Simulation summary

| crystal | system | theory | EA [eV] |
|---|---|---|---|
| bismuth(III) chloride | 2D slab, -1.6% uniaxial strain in its plane, at right angles to a shortest lattice vector | revPBE | 4.26 |